Computed values

Calculations on Cu2MoO5 in C2/m with hybrid DFT (HSE06) (remark: doubtful) yield a theoretical widest gap near the Fermi level of 2.824 eV.

Calculations on Mg2SnGe2O8 in C2/m with BLYP yield a theoretical band gap of 3.0 eV.

With hybrid DFT (HSE06), we obtain for V3InO6 in R3 (remark: doubtful) a theoretical band gap of 1.8 eV.

Calculations on ordered In0.25Al0.75P0.75As0.25 in Pm with hybrid DFT (HSE06) yield a bulk modulus of 81 GPa.

Calculations on MAX-phase niobium gallium carbide with TM yield a density of states within about 0.4 eV of the Fermi level of 0.399 states/eV per atom.

Calculations on the (010) surface of LiMnF4 in P21/c (7.0 Å film) with DFT-PBEsol yield an electron affinity of 5.6 eV.

With mBEEF, we obtain for Ag2Zn2TeO6 in C2/m a theoretical band gap of 1.1 eV.

With vdW-DF2, we obtain for Tl2ZnSiTe4 in I-42m a hole mass (harmonic mean over directions) of 0.594 m_e.